First-principles data

Q: What does RPBE//r2SCAN+rVV10 give for the etch step (*Ge)SiCl3 → *GeCl + SiCl2(g) (SiCl2 leaving; once the site has reacted with 2 Cl2) on Cl/Si0.5Ge0.5(100)-(2×1) at a coverage of one Cl on each dimer atom (at the Si that starts bonded to Cl at 2.07, Cl at 2.07, Cl at 2.08, Cl at 2.69 and Ge at 2.55 Å, whose 2.07 Å bond breaks, whose 2.55 Å bond breaks, 1.22 nm² cell) (remark: r2SCAN+rVV10 missed its lab check on barriers; includes the strain of a crowded layer; one random arrangement of the alloy)?
A: The ΔE‡ is 0.85 eV.

Q: What does rev-vdW-DF2//r2SCAN+rVV10 give for the reaction CH3* + H* → CH4(g) (recombinative desorption) at two neighbouring atoms of a step's edge (Si-CH3 and Si-H) on otherwise H-terminated Si(001)-(2×1) with nonrebonded SB steps (A = 4.73 nm² per surface cell) (remark: r2SCAN+rVV10 missed its lab check on barriers; a spin crossing wasn't calculated; a state with two lone dangling bonds may have a lower, spin-polarized form)?
A: The barrier height is 2.81 eV.

Q: What does RPBE//r2SCAN+rVV10 give for the reaction O-InMe2* + O → O-InMe(CH2)* + OH (hydrogen abstraction by a radical; following O-H* + InMe3 → O-InMe2* + CH4; the grafted In is bonded to one O and one OH of the surface) on low-cristobalite SiO2(101) carrying 4.9 single (Q³) SiOH groups per 100 Å² (in-plane supercell area of 1.63 nm²) (remark: not checked against measurements)?
A: The Ea (from the adsorbed state) is 0.15 eV, the transition state energy ETS referenced to the non-interacting reactants is -0.19 eV, the reverse barrier height measured from the adsorbed product state is 0.13 eV and the effective activation barrier E_eff (maximum height of any state above any preceding state, desorption included) is 0.18 eV.

Task: estimate the r2SCAN+rVV10 result for the etch step HF(g) → F (on 1 Al) + H (on 1 O) (HF splitting its H-F bond, starting over Al and O) on Al2O3(1-102) (α phase, clean surface) (simulation cell of 1.22 nm²) (remark: not checked against measurements; no saddle was found).
Answer: energy barrier measured from the path's initial state 0.00 eV

Task: estimate the r2SCAN+rVV10 result for the reaction N-H* + Ru(dmpd)2 → N-Ru(dmpd)* + Hdmpd (Ru(dmpd)2 = bis(2,4-dimethylpentadienyl)ruthenium) on β-Si3N4(0001) surface terminated with 6.0 OH nm⁻² and 6.0 NH nm⁻² (A = 1.50 nm² per cell) (remark: this method missed its lab check on barriers; a higher saddle may lie on the way; the slab has a lower form).
Answer: Ea from the adsorbed state 2.31 eV and ΔETS (vs. separated reactants) 1.41 eV

Task: estimate the optB88-vdW//r2SCAN+rVV10 result for the reaction BuSH → SBu* + H* (by S-H scission; BuSH = butanethiol) on amorphous HfO2 with 6.7 OH/nm² (A = 1.19 nm² per cell) (remark: r2SCAN+rVV10 missed its lab check on barriers; one patch of a glass that a learned potential made).
Answer: Ea from the adsorbed state 0.32 eV and ΔETS (vs. separated reactants) -0.85 eV

Task: estimate the rev-vdW-DF2//r2SCAN+rVV10 result for the reaction Sn (second layer) + Si (top layer) → Sn (top layer) + Si (second layer) (direct exchange between the top two layers; the two bonded atoms swap places directly, with no adatom or vacancy to help) on Cl-covered Si(001)-2×1, strained by −3.0% in its plane (2.22 nm² cell) (remark: not checked against measurements).
Answer: barrier height 2.14 eV, energy barrier of the reverse step 2.25 eV and overall activation energy, largest rise from any state to a later one 2.14 eV